Task: estimate the r²SCAN result for LiLuNiSn (F-43m) (ε_biax = -2% in the (001) plane).
Answer: lowest zone-centre optic mode frequency (negative when imaginary) 142.1 cm^-1

Q: What does GFN1-xTB (tight binding) give for Ge7C (Pmm2)?
A: The lowest zone-centre optic mode frequency (negative when imaginary) is -51.61 cm^-1.

Task: estimate the PET-MAD-S 1.6 (machine-learned potential) result for Lu4SnN2S (P-6m2).
Answer: lowest zone-centre optic mode frequency (negative when imaginary) 56.89 cm^-1

Task: estimate the rVV10 result for ordered Hf0.25Zr0.75S0.25Se1.75 (P3m1).
Answer: lowest zone-centre optic mode frequency (negative when imaginary) 16.11 cm^-1

Q: What does r²SCAN+D4 give for ordered MgBiS2Br0.5Cl0.5 (Cm)?
A: The lowest zone-centre optic mode frequency (negative when imaginary) is 39.06 cm^-1, the direction-averaged optical dielectric constant is 6.279 and the polarization-averaged long-wavelength refractive index is 2.506.

Q: What does HSE06+D3 give for S (P3221) (+2.4% shear, axes [1-100] and [11-20])?
A: The lowest zone-centre optic mode frequency (negative when imaginary) is 18.33 cm^-1.

Task: estimate the PBEsol result for Ba3Sc4O9 (R-3) (ε_biax = +1.5% in the (11-20) plane).
Answer: lowest zone-centre optic mode frequency (negative when imaginary) 39.10 cm^-1, direction-averaged optical dielectric constant 4.734 and polarization-averaged long-wavelength refractive index 2.176

Q: What does r²SCAN give for V2PdSi2 (Immm) (on the lattice of Ti2PdSi2)?
A: The lowest zone-centre optic mode frequency (negative when imaginary) is 86.66 cm^-1.